| crystal | system | theory | remark | result |
|---|---|---|---|---|
| Cl-passivated Si(001)-(2×1) with −3.0% biaxial in-plane strain | reaction SiH4(g) + Cl* → H* + SiH3Cl(g) (exchange with a surface group; the two bonds swap partners) at a surface Si atom, 2.22 nm² cell | transition-state theory on r2SCAN+rVV10 | not checked against measurements | log10 of the reaction rate per free site in s⁻¹ from the gas at 1 Torr and 400 °C -9.2; log10 of the reaction rate per free site in s⁻¹ from the gas at 1 Torr and 600 °C -6.4; log10 of the reaction rate per free site in s⁻¹ from the gas at 1 Torr and 800 °C -4.6; log10 of the reaction rate per free site in s⁻¹ from the gas at 1 Torr and 1000 °C -3.3 |
| amorphous SiO₂ with a surface OH concentration of 4.1 per nm² | reaction O-SiH(NMe2)2* + H2O → O-SiH(NMe2)(OH)* + HNMe2 (co-reactant's ligand exchange; following O-H* + SiH(NMe2)3 → O-SiH(NMe2)2* + HNMe2; the grafted Si is bonded to one O of the surface), 1.45 nm² cell | transition-state theory on ωB97M-V//r2SCAN+rVV10 with a CCSD(T) cluster correction | r2SCAN+rVV10 missed its lab check on barriers; a higher saddle may lie on the way; one patch of a glass that a learned potential made | log10 of the reaction rate per free site in s⁻¹ from the gas at 1 Torr and 100 °C 2.2; log10 of the reaction rate per free site in s⁻¹ from the gas at 1 Torr and 200 °C 2.4; log10 of the reaction rate per free site in s⁻¹ from the gas at 1 Torr and 300 °C 2.5; log10 of the reaction rate per free site in s⁻¹ from the gas at 1 Torr and 400 °C 2.6; log10 of the rate coefficient in s⁻¹ for crossing the barrier out of the adsorbed state at 100 °C 7.2; log10 of the rate coefficient in s⁻¹ for crossing the barrier out of the adsorbed state at 200 °C 8.5 |